a symmetry test for piezoelectricity run on KTeO3 [Fm-3m] finished: maximum shear-mode piezoelectric charge constant among all cuts = 0.0 pC/N